We ran DFT-r2SCAN on Pt2Cu2ZnGa2 in C2/m and found that its Bader partial charge averaged over Pt sites is -0.91 e, its Bader partial charge averaged over Cu sites is 0.09 e, its Bader partial charge averaged over Zn sites is 0.57 e and its Bader partial charge averaged over Ga sites is 0.54 e.
We ran DFT-HSE06 on Rb2Mn2(SO4)3 in P213 and found that its max. abs. magnetic moment per Mn atom (within atomic spheres) is 4.31 μB.
When Ba2SrMgO in P4/mmm is calculated with r2SCAN+rVV10, the average QTAIM atomic volume of Ba is 33.3 Å³, the average QTAIM atomic volume of Sr is 24.7 Å³, the average QTAIM atomic volume of Mg is 54.6 Å³ and the average QTAIM atomic volume of O is 18.0 Å³.
We ran DFT-r2SCAN on Mn3Pt7 in C2/m and found that its magnetic moment per atom is 0.0 μB/atom.